NiO2H (Cm); r2SCAN+U; volume 8.2 Å³ per atom
Al4Zn3CaLi(100) (P4/mmm); GGA-PBEsol; surface energy 1.05 J/m²
Gd9Ti6NbO28 (Pm); r2SCAN, with HSE06's ε∞; static dielectric constant 67.1
Ba3TeO6 (P-1), (121) surface; r²SCAN (remark: perhaps lowered by a distortion); surface energy 0.86 J/m²
NbHg2SbO6 (C2); HSE; theoretical band gap 3.14 eV
In7YN8(21-30) (P3m1); r2SCAN+rVV10; surface energy 1.65 J/m²
Ti5B4C3 (Cmmm); r²SCAN; plasma energy in r2SCAN 3.33 eV; resistivity at 300 K of a square wire 8 nm wide in r2SCAN 30.6 μΩ cm; phonon-limited resistivity at 77 K by Ziman's formula in r2SCAN 2.45 μΩ cm; Drude lifetime of the electrons at 300 K in r2SCAN 15.5 fs; rise of the phonon-limited resistivity with temperature at 300 K in r2SCAN 0.465 % per K; ratio of the highest to the lowest resistivity by direction in r2SCAN 2.35
Co5Ni7 (Cmmm); phonons alone in PBEsol, with the spins held in order, at 300 K; phonon-limited mean free path of electrons at 300 K 70.4 nm; phonon-limited resistivity at 300 K 2.00 μΩ cm